Crystal  Symmetry  System  Theory  Remark  Result
zinc-blende GaAs  F-43m  B on Ga's site next to Mg on Ga's site, charge -1, atom: As with 1 B at 2.13 Å, 2 Ga at 2.46 Å and 1 Mg at 2.56 Å, 2.1 Å from the defect  PBEsol ΔSCF on r2SCAN geometries  such values missed their lab check; one k-point can split like atoms by about 0.3 eV  As 3d binding energy shift with respect to the pristine bulk -0.40 eV
cubic CdTe  -  defect pair of substitutional arsenic on the tellurium site and a tellurium-site vacancy, charge +1, atom: As with 4 Cd at 2.54 to 2.61 Å, part of the defect  PBEsol ΔSCF on r2SCAN geometries  such values missed their lab check  As 3d core-level shift with respect to As_Te in the -1 charge state 0.56 eV